Relaxed structures from a DFT study of Sn on S's site in Ge4Se3S (P-1)

They can include metastable forms and reference structures, such as a clean host or a free molecule. Learned potentials proposed many of the starting structures, and made any amorphous part.

A periodic cell (Ge32S7Se24Sn), relaxed in DD-RSH-CAM with forces of up to 0.12 eV/Å left:
64
Lattice="-11.7588 0.0165 -0.0215 3.5389 -2.9523 -10.8487 -3.7098 -11.5476 0.0072" pbc="T T T"
Ge -11.79 -13.423 -9.588
Ge -6.955 -7.677 -9.553
Ge -5.891 -13.425 -9.532
Ge -9.33 -10.58 -9.48
Ge -1.051 -7.652 -9.497
Ge -4.535 -4.813 -9.481
Ge 1.334 -4.786 -9.485
Ge -3.42 -10.58 -9.407
Se -8.392 -13.817 -9.259
Se -0.092 -10.918 -9.269
Se -9.454 -8.042 -9.252
Se -7.061 -5.14 -9.322
Se -2.516 -13.803 -9.215
Se -5.961 -10.897 -9.194
Se -1.177 -5.118 -9.234
Se -3.543 -8.051 -9.148
S -8.882 -10.942 -7.095
S -9.946 -5.142 -7.139
S -4.136 -5.133 -7.104
Se -7.635 -2.217 -7.082
S -2.963 -10.922 -7.043
Se -6.57 -7.97 -7.041
Se -0.65 -7.953 -6.993
Se -1.757 -2.207 -7.028
Ge -8.809 -13.343 -6.75
Ge -7.568 -4.775 -6.849
Ge -2.937 -13.324 -6.694
Ge -12.332 -10.514 -6.748
Ge -6.514 -10.522 -6.716
Ge -9.895 -7.545 -6.738
Ge -4.069 -7.515 -6.677
Ge -1.73 -4.749 -6.713
Ge 0.297 -4.155 -4.371
Ge -12.595 -12.512 -4.316
Ge -3.137 -1.157 -4.186
Ge -10.197 -9.715 -4.134
Ge -4.378 -9.743 -4.147
Ge -2.044 -6.982 -4.135
Se -4.31 -12.284 -3.882
Ge -7.965 -6.78 -3.945
Ge -5.594 -3.902 -3.911
Se -10.106 -12.234 -3.819
S -2.015 -9.359 -3.77
S -7.861 -9.244 -3.799
Se -11.297 -6.608 -3.847
Se -5.454 -6.424 -3.791
S -3.149 -3.556 -3.837
Sn -8.908 -3.589 -3.734
Se -11.796 -3.606 -1.854
Se -9.423 -0.697 -1.782
Se -4.906 -9.345 -1.653
Se -2.482 -6.428 -1.652
Se -3.535 -0.669 -1.666
Se -10.788 -9.35 -1.639
Se -8.299 -6.571 -1.452
Ge -2.571 -3.89 -1.489
Ge -13.307 -9.725 -1.424
Ge -7.422 -9.677 -1.433
Se -5.82 -3.586 -1.43
Ge -0.133 -1.121 -1.406
Ge -10.87 -6.829 -1.299
Ge -4.96 -6.834 -1.278
Ge -6.015 -1.011 -1.281
Ge -8.267 -4.08 -1.119
